Computed values

- θ-Al2O3 (C2/m), interstitial H next to interstitial H, charge +1, spin 1/2, about C1 symmetry, nucleus: O with 3 Al at 1.77 to 1.87 Å, 2.19 Å from the atom with the most spin: PBEsol on HSE06 geometries (remark: this charge is never the stable one) isotropic ¹⁷O hyperfine constant A_iso -39.3 MHz, A_dip(¹⁷O) (A∥ = A_iso + 2A_dip) -8.14 MHz, ¹⁷O nuclear quadrupole coupling e²Qq/h 2.71 MHz, N↑ − N↓ in the atom's Voronoi cell 0.049 electrons
- monoclinic gallium(III) oxide, Li_Ga–v_O, charge +2, spin 1, on the Ga site with 4 O at a mean 1.84 Å and the O site with 3 Ga at a mean 1.91 Å, about Cs symmetry, nucleus: O with 3 Ga at 1.86 to 2.02 Å, 2.5 Å from the atom with the most spin, mean of 2 alike: DD-PBE0 on HSE06 geometries isotropic ¹⁷O hyperfine constant A_iso -18.7 MHz, A_dip(¹⁷O) (A∥ = A_iso + 2A_dip) -13.0 MHz, ¹⁷O nuclear quadrupole coupling e²Qq/h 2.87 MHz, N↑ − N↓ in the atom's Voronoi cell 0.147 electrons
- monoclinic hafnia, N_O–Ta_Hf, charge +1, spin 1/2, on the O site with 3 Hf at a mean 2.08 Å, about C1 symmetry, nucleus: O with 3 Hf at 2.05 to 2.13 Å, 2.79 Å from the atom with the most spin: r2SCAN on HSE06 geometries (remark: this charge is never the stable one; in a test radical the isotropic part was over 25% off the all-electron value) isotropic ¹⁷O hyperfine constant A_iso -8.15 MHz, A_dip(¹⁷O) (A∥ = A_iso + 2A_dip) -5.01 MHz
- monoclinic ZrO2 (P21/c), Mo on Zr's site, charge -1, spin 3/2, about C1 symmetry, nucleus: O with 2 Zr at 2.00 to 2.13 Å and 1 Mo at 2.03 Å, 2.03 Å from the atom with the most spin: DD-PBE0 on HSE06 geometries isotropic ¹⁷O hyperfine constant A_iso 1.05 MHz, A_dip(¹⁷O) (A∥ = A_iso + 2A_dip) 1.73 MHz, ¹⁷O nuclear quadrupole coupling e²Qq/h -1.36 MHz, N↑ − N↓ in the atom's Voronoi cell 0.089 electrons